According to DFT-r2SCAN, CaFeSn₃ (I4mm) has a ratio of absorption cross-section to particle volume for a small sphere suspended in water at wavelengths of 400 to 700 nm of 14 μm²/μm³ and a ratio of absorption cross-section to particle volume for a small sphere suspended in water at wavelengths of 700 to 1350 nm of 5.3 μm²/μm³.
At the DFT-r2SCAN level, YCo4Si (P-6m2) shows a ratio of absorption cross-section to particle volume for a small sphere suspended in water at wavelengths of 400 to 700 nm of 18 μm²/μm³ and a ratio of absorption cross-section to particle volume for a small sphere suspended in water at wavelengths of 700 to 1350 nm of 4.4 μm²/μm³.
According to DFT-r2SCAN, CaAuZnGa2 (Imm2) has a ratio of absorption cross-section to particle volume for a small sphere suspended in water at wavelengths of 400 to 700 nm of 17 μm²/μm³ and a ratio of absorption cross-section to particle volume for a small sphere suspended in water at wavelengths of 700 to 1350 nm of 6.0 μm²/μm³.
According to DFT-r2SCAN, LaMg₃Pd₂ (P6/mmm) has a ratio of absorption cross-section to particle volume for a small sphere suspended in water at wavelengths of 400 to 700 nm of 28 μm²/μm³ and a ratio of absorption cross-section to particle volume for a small sphere suspended in water at wavelengths of 700 to 1350 nm of 4.1 μm²/μm³.
At the r2SCAN+rVV10 level, La₄P₃Te (P6₃/mmc) shows a ratio of absorption cross-section to particle volume for a small sphere suspended in water at wavelengths of 400 to 700 nm of 9.5 μm²/μm³ and a ratio of absorption cross-section to particle volume for a small sphere suspended in water at wavelengths of 700 to 1350 nm of 7.7 μm²/μm³.
According to DFT-r2SCAN, CaLaPd₂In₄ (Amm2) has a ratio of absorption cross-section to particle volume for a small sphere suspended in water at wavelengths of 400 to 700 nm of 17 μm²/μm³ and a ratio of absorption cross-section to particle volume for a small sphere suspended in water at wavelengths of 700 to 1350 nm of 6.1 μm²/μm³.
At the DFT-r2SCAN level, Sc₃Ni₃Si (C2/m) shows a ratio of absorption cross-section to particle volume for a small sphere suspended in water at wavelengths of 400 to 700 nm of 18 μm²/μm³ and a ratio of absorption cross-section to particle volume for a small sphere suspended in water at wavelengths of 700 to 1350 nm of 5.2 μm²/μm³.
According to DFT-r2SCAN, TaMnCo (Imma) has a ratio of absorption cross-section to particle volume for a small sphere suspended in water at wavelengths of 400 to 700 nm of 11 μm²/μm³ and a ratio of absorption cross-section to particle volume for a small sphere suspended in water at wavelengths of 700 to 1350 nm of 3.4 μm²/μm³.
At the DFT-r2SCAN level, Mg₄IrCu₂ (R3̄m) shows a ratio of absorption cross-section to particle volume for a small sphere suspended in water at wavelengths of 400 to 700 nm of 20 μm²/μm³ and a ratio of absorption cross-section to particle volume for a small sphere suspended in water at wavelengths of 700 to 1350 nm of 6.1 μm²/μm³.
According to DFT-r2SCAN, Ni₂PdGe₂ (Pm) has a ratio of absorption cross-section to particle volume for a small sphere suspended in water at wavelengths of 400 to 700 nm of 17 μm²/μm³ and a ratio of absorption cross-section to particle volume for a small sphere suspended in water at wavelengths of 700 to 1350 nm of 5.1 μm²/μm³.
At the DFT-r2SCAN level, La2YNi2B2N3 (I4/mmm) shows a ratio of absorption cross-section to particle volume for a small sphere suspended in water at wavelengths of 400 to 700 nm of 17 μm²/μm³ and a ratio of absorption cross-section to particle volume for a small sphere suspended in water at wavelengths of 700 to 1350 nm of 15 μm²/μm³.
At the DFT-r2SCAN level, Ba₂Pd₆GeBi (C2/m) shows a ratio of absorption cross-section to particle volume for a small sphere suspended in water at wavelengths of 400 to 700 nm of 20 μm²/μm³ and a ratio of absorption cross-section to particle volume for a small sphere suspended in water at wavelengths of 700 to 1350 nm of 7.1 μm²/μm³.